## monoclinic zirconium(IV) oxide [P2₁/c, No. 14], defect pair of Al incorporated on the Zr sublattice and H in an interstitial position, charge -1, spin 1/2, about C1 symmetry, nucleus: H with 1 O at 0.97 Å, part of the defect, 2.6 Å from the atom with the most spin
HSE06 results
remark: this charge is never the stable one
smallest-magnitude principal value of the ¹H hyperfine tensor: 0.21 MHz
¹H hyperfine parameter A_2 (principal values ordered by magnitude): 0.93 MHz
largest-magnitude principal value of the ¹H hyperfine tensor: 7.32 MHz

## magnesium monoxide [Fm3̄m, No. 225], defect pair of Na incorporated on the Mg sublattice and H in an interstitial position, charge -1, spin 1/2, about C3v symmetry, nucleus: H with 1 Na at 1.84 Å, 3 Mg at 1.86 Å and 4 O at 1.95 to 2.00 Å, part of the defect and with the most spin
HSE06 results
remark: this charge is never the stable one
smallest-magnitude principal value of the ¹H hyperfine tensor: 1246 MHz
¹H hyperfine parameter A_2 (principal values ordered by magnitude): 1247 MHz
largest-magnitude principal value of the ¹H hyperfine tensor: 1247 MHz